DFT results

crystal, space group, method, total energy with respect to the P42/mnm-ordered phase [meV/atom]
Bi2MgO6, P-421m, SOGGA, 100.5